DFT results

[r2SCAN on r2SCAN+rVV10 geometries] amorphous SiO_x (x = 1.5) in a supercell of composition Si44O66, one He atom, at one cell's lowest site, centred 3.1 Å from the nearest atom of the undisturbed glass, closest contact He to O 3.11 Å (remark: not checked against measurements; the glass is a bond-switching model): ΔE_sol (free gas → dissolved state, negative if exothermic) = -0.01 eV
[RPBE on r2SCAN geometries] TiAlN2 [I41/amd], interstitial Ga, an ordered alloy (remark: not checked against measurements; a lower, disordered structure isn't counted): E_sol(Ga) vs. bulk Ga = 10.37 eV
[RPBE on r2SCAN geometries] TiSi2 [Cmcm, no. 63], Bi dopant on a Ti site, rich limits set by the pure elements or spontaneous vacancies, ignoring other compounds (remark: not checked against measurements): solution energy of Bi under Ti-rich conditions, relative to bulk Bi = 6.57 eV, solution energy of Bi under Si-rich conditions, relative to bulk Bi = 5.19 eV
[HSE06 on r2SCAN geometries] an extra Zn atom in amorphous GeO2, charge 0, mean over cells' lowest sites (remark: not checked against measurements; a learned potential made the glass): solution energy (atomic Zn reference) = -1.49 eV
[RPBE on rescaled r2SCAN geometries] Pt [Fm-3m], interstitial Br, most stable site, Br next to 4 Pt, Br taken from HBr with release of H2 (remark: not checked against measurements; run without spin, though r2SCAN would give the crystal moments; the small cell strains the interstitial, raising its energy): solution energy without ZPE correction = 7.04 eV, ZPE-corrected solution energy (ZPE from r2SCAN) = 7.07 eV
[RPBE on rescaled r2SCAN geometries] V2AlC [P6_3/mmc, no. 194], B bound to the Al vacancy, B next to 6 V and 6 Al, including the vacancy's formation, B taken from α-rhombohedral B, removed Al referred to the pure element (remark: not checked against measurements): solution energy without ZPE correction = 2.14 eV
[r2SCAN] ZrB2 [P6/mmm], Rh on B's site, rich limits set by the pure elements or spontaneous vacancies, ignoring other compounds (remark: not checked against measurements; may not be converged with the cell's size): solution energy of Rh under Zr-rich conditions, relative to bulk Rh = 2.47 eV, solution energy of Rh under B-rich conditions, relative to bulk Rh = 4.07 eV
[RPBE on rescaled r2SCAN geometries] NiSi [Pnma], C trapped at a vacancy of Ni, C next to 4 Si and 1 Ni, including the vacancy's formation, C taken from diamond, removed Ni referred to the pure element (remark: not checked against measurements): solution energy without ZPE correction = 3.23 eV
[DD-PBE0 on r2SCAN geometries] interstitial In in amorphous HfO2, charge +2, Fermi level at mid-gap, mean over cells' lowest sites (remark: not checked against measurements; a learned potential made the glass; charge or spin leaves the guest in some cells; the glass settled further in some cells): solution energy (atomic In reference) = -1.10 eV
[DD-PBE0 on r2SCAN geometries] single Mn atom inserted into an organosilicate glass network (SiCOH) with a 2:3 ratio of methyl groups to Si atoms, charge +2, Fermi level at mid-gap, mean over cells' lowest sites (remark: not checked against measurements; the glass is a bond-switching model): solution energy (atomic Mn reference) = -1.52 eV
[r2SCAN] NbB2 [P6/mmm, no. 191], Zn dopant on a Nb site (remark: not checked against measurements; the ideal crystal is unstable in this method): solution energy of Zn relative to bulk Zn and bulk Nb = 3.07 eV
[optB86b-vdW on r2SCAN geometries] MoN [Pnma, no. 62], Y dopant on a Mo site, rich limits set by the pure elements or spontaneous vacancies, ignoring other compounds (remark: not checked against measurements; the perfect host can distort, which makes this less sure): solution energy of Y under Mo-rich conditions, relative to bulk Y = -0.98 eV, solution energy of Y under N-rich conditions, relative to bulk Y = -2.06 eV
[DD-PBE0 on r2SCAN geometries] extra Ir atom in porous organosilicate glass (SiCOH) with two methyl groups to three Si, charge 0, mean over cells' lowest sites (remark: not checked against measurements; the glass is a bond-switching model): solution energy (atomic Ir reference) = -1.73 eV
[r2SCAN+rVV10 on rescaled r2SCAN geometries] Ti2N [P42/mnm], P trapped at a vacancy of N, P next to 6 Ti, including the vacancy's formation, P taken from PH3 with release of H2, removed N referred to the pure element (remark: not checked against measurements): solution energy without ZPE correction = 3.20 eV, ZPE-corrected solution energy (ZPE from r2SCAN) = 3.04 eV
[PBEsol on r2SCAN geometries] interstitial Pt in amorphous HfO2, charge 0, mean over cells' lowest sites (remark: not checked against measurements; a learned potential made the glass; the glass settled further in some cells): solution energy with bulk platinum as the reference state = 2.09 eV, solution energy (atomic Pt reference) = -4.32 eV
[optB86b-vdW on r2SCAN geometries] WC [P-6m2, no. 187], vanadium interstitial defect (remark: not checked against measurements): E_sol(V) vs. bulk V = 8.21 eV
[RPBE on r2SCAN geometries] RhSi [Pnma, no. 62], Ir dopant on a Si site (remark: not checked against measurements; may not be converged with the cell's size): solution energy of Ir relative to bulk Ir and bulk Si = 3.47 eV
[PBEsol on r2SCAN geometries] MoSi2 [I4/mmm], interstitial Nb (remark: not checked against measurements; may not be converged with the cell's size; it pushes an atom of Mo off its site): E_sol(Nb) vs. bulk Nb = 7.15 eV
[PBEsol on r2SCAN geometries] Ta2AlC [P6_3/mmc, no. 194], Pt dopant on an Al site (remark: not checked against measurements): solution energy of Pt relative to bulk Pt and bulk Al = -0.25 eV
[RPBE on r2SCAN geometries] Ti2AlN [P6_3/mmc, no. 194], Ag interstitial defect (remark: not checked against measurements): E_sol(Ag) vs. bulk Ag = 2.48 eV
[r2SCAN] ZrSi2 [Cmcm], He trapped at a vacancy of Si, the lowest of the inequivalent Si sites, He next to 4 Zr and 6 Si, including the vacancy's formation, He taken from He gas, removed Si referred to the pure element (remark: not checked against measurements): solution energy without ZPE correction = 2.17 eV, solution energy E_sol including zero-point energy = 2.23 eV
[PBEsol on r2SCAN geometries] IrAl [Pm-3m], Li on Al's site (remark: not checked against measurements; may not be converged with the cell's size): solution energy of Li relative to bulk Li and bulk Al = -0.06 eV
[PBE0-D3(BJ) on r2SCAN+rVV10 geometries] amorphous phase of Zr2Al2O7, one Ar atom, at one cell's lowest site, centred 1.25 Å from the nearest atom of the undisturbed glass, closest contact Ar to Al 2.37 Å (remark: not checked against measurements; a learned potential made the glass; bonds of the glass change): ΔE_sol (free gas → dissolved state, negative if exothermic) = 2.67 eV
[r2SCAN] Ru2Al3 [I4/mmm, no. 139], Os dopant on an Al site, the lowest of the inequivalent sites, rich limits set by the pure elements or spontaneous vacancies, ignoring other compounds (remark: not checked against measurements): solution energy of Os under Ru-rich conditions, relative to bulk Os = 1.19 eV, solution energy of Os under Al-rich conditions, relative to bulk Os = 2.46 eV
[r2SCAN] Pd2Si [P-62m, no. 189], Zr dopant on a Pd site, the lowest of the inequivalent sites, rich limits set by the pure elements or spontaneous vacancies, ignoring other compounds (remark: not checked against measurements; the whole cell distorts, so it may depend on the cell's size): solution energy of Zr under Pd-rich conditions, relative to bulk Zr = -0.31 eV, solution energy of Zr under Si-rich conditions, relative to bulk Zr = -1.35 eV
[DD-PBE0 on r2SCAN geometries] interstitial Ir in amorphous GeSe, charge +2, Fermi level at mid-gap, mean over cells' lowest sites (remark: not checked against measurements; a learned potential made the glass; charge or spin leaves the guest in some cells): solution energy (atomic Ir reference) = -7.08 eV
[PBEsol on r2SCAN geometries] interstitial W in amorphous Si3N4, charge +4, Fermi level at mid-gap, mean over cells' lowest sites (remark: not checked against measurements; a learned potential made the glass; the guest binds to a flaw of the glass in some cells; the glass settled further in some cells): solution energy with bulk tungsten as the reference state = 6.24 eV, solution energy (atomic W reference) = -2.90 eV
[r2SCAN] MoP [P-6m2, no. 187], Mg dopant on a Mo site, rich limits set by the pure elements or spontaneous vacancies, ignoring other compounds (remark: not checked against measurements): solution energy of Mg under Mo-rich conditions, relative to bulk Mg = 1.54 eV, solution energy of Mg under P-rich conditions, relative to bulk Mg = 0.12 eV
[r2SCAN+rVV10] amorphous CaMgSi2O6, one H2O molecule, at one cell's lowest site, centred 1.84 Å from the nearest atom of the undisturbed glass, closest contact H to O 1.55 Å (remark: not checked against measurements; a learned potential made the glass; bonds of the glass change; for the intact gas, which may also react with the glass): ΔE_sol (free gas → dissolved state, negative if exothermic) = -1.43 eV, ZPE correction to E_sol = 0.11 eV
[RPBE on r2SCAN geometries] HfN [Fm-3m], interstitial Cd (remark: not checked against measurements; it pushes an atom of N off its site): E_sol(Cd) vs. bulk Cd = 11.81 eV
[PBEsol on r2SCAN geometries] TiN [Fm-3m, no. 225], Cd dopant on a N site, rich limits set by the pure elements or spontaneous vacancies, ignoring other compounds (remark: not checked against measurements): solution energy of Cd under Ti-rich conditions, relative to bulk Cd = 7.29 eV, solution energy of Cd under N-rich conditions, relative to bulk Cd = 9.83 eV
[r2SCAN] VN [P-6m2, no. 187], Ta interstitial defect (remark: not checked against measurements; it pushes an atom of V off its site): E_sol(Ta) vs. bulk Ta = 9.73 eV